Simulation summary

[vdW-DF3-opt2] NaHgPbSb (space group F-43m, no. 216): isotropic Poisson ratio (VRH) = 0.377
[r²SCAN] Pd10CdNi (space group C2/m, no. 12): isotropic Poisson ratio (VRH) = 0.359, aggregate compressional wave velocity VP = 4.610 km/s, polycrystalline transverse sound velocity = 2.160 km/s, elastic-constant Debye temperature TD = 293.6 K
[PBEsol] GdCoPb2Si (space group Fmm2): isotropic Poisson ratio (VRH) = 0.326, aggregate compressional wave velocity VP = 3.487 km/s, polycrystalline transverse sound velocity = 1.773 km/s, elastic-constant Debye temperature TD = 212.3 K
[HSE06] IrIn2 (space group Fm-3m, no. 225): isotropic Poisson ratio (VRH) = 0.356, aggregate compressional wave velocity VP = 3.939 km/s, polycrystalline transverse sound velocity = 1.864 km/s, elastic-constant Debye temperature TD = 225.2 K
[PBEsol] Ba4As (space group Pm-3m, no. 221): isotropic Poisson ratio (VRH) = 0.272
[r²SCAN] NaAg3ZrS4 (space group P-43m, no. 215) (remark: doubtful: two programs disagree under PBEsol): isotropic Poisson ratio (VRH) = 0.332, polycrystalline transverse sound velocity = 1.785 km/s, elastic-constant Debye temperature TD = 202.9 K
[PBEsol] Sc6Si2C (space group Fm-3m, no. 225): isotropic Poisson ratio (VRH) = 0.242, aggregate compressional wave velocity VP = 6.905 km/s, polycrystalline transverse sound velocity = 4.029 km/s, elastic-constant Debye temperature TD = 506.7 K
[HSEsol] Ti6PdSb (space group Pm-3, no. 200): isotropic Poisson ratio (VRH) = 0.284
[BLYP] MgPdNiIn (space group F-43m, no. 216): isotropic Poisson ratio (VRH) = 0.376
[PBEsol] Co5Se8 (space group F-43m, no. 216): isotropic Poisson ratio (VRH) = 0.301, aggregate compressional wave velocity VP = 4.144 km/s, polycrystalline transverse sound velocity = 2.212 km/s, elastic-constant Debye temperature TD = 284.1 K
[PBEsol] ZrNbMoIr (space group F-43m): isotropic Poisson ratio (VRH) = 0.309
[MACE-MPA-0 (machine-learned potential)] AgCo4MnTe8 (space group F-43m, no. 216): isotropic Poisson ratio (VRH) = 0.327, aggregate compressional wave velocity VP = 3.449 km/s, polycrystalline transverse sound velocity = 1.748 km/s, elastic-constant Debye temperature TD = 203.9 K